Computed values

Crystal & Symmetry & Method & Result \\
\hline
In1 Pt2 Sn1 & Pmmn & DFT (r2SCAN) & permittivity at 633 nm (ε1) -9.7; permittivity at 633 nm (ε2) 10 \\
Ni5 Y2 Zn5 & Pmmm & DFT (r2SCAN) & mean Bader basin volume (Y) 15.3 Å³; mean Bader basin volume (Ni) 14.5 Å³; mean Bader basin volume (Zn) 14.7 Å³ \\
VCrIrPt & Pmmm & DFT (r2SCAN) & bulk modulus 226 GPa \\
In2 La5 & Ibam & DFT (r2SCAN) & net magnetic moment 0.0 μB per atom \\
Br4 Cs1 Tl1 & P212121 & hybrid DFT (HSE06) & calculated band gap 2.9 eV \\
Na2UZr2Se6 & C2/m & r²SCAN+rVV10 & field gradient Vzz (Na) -0.18 ×10²¹ V/m²; field gradient's asymmetry (Na) 0.40; quadrupole coupling size (Na) 0.447 MHz; highest NQR line (Na) 0.229 MHz; field gradient Vzz (Zr) -1.82 ×10²¹ V/m²; field gradient's asymmetry (Zr) 0.12 \\
Pd1 Pt6 Sb2 & Immm & DFT (r2SCAN) & colour CIELAB (L*) 78; colour CIELAB (a*) 4; colour CIELAB (b*) 3; colour CIELAB (C*) 5 \\
YbFeF6 & R-3 & r²SCAN+U & site moments (Yb) -0.95 μB; site moments (Fe) 4.12 μB; site moments (F) 0.08 μB \\